compound; symmetry; case; theory; result
rhombohedral Al1 Ga1 O3; R-3; -; DFT (PBEsol); "softest optical mode frequency at q = 0 (negative if unstable) 177.4 1/cm; orientation-averaged phonon thermal conductivity at room temperature 15.28 W/m-K; in-plane (⊥ c) lattice thermal conductivity at room temperature 14.62 W/m-K; κ_ph ∥ c at room temperature 16.62 W/m-K; average κ_L at room temperature (isotopically pure) 15.40 W/m-K"
tetragonal Ag1 Au5 Pt2; I4/mmm; -2% uniaxial strain along [110]; r2SCAN meta-GGA; softest optical mode frequency at q = 0 (negative if unstable) 52.22 1/cm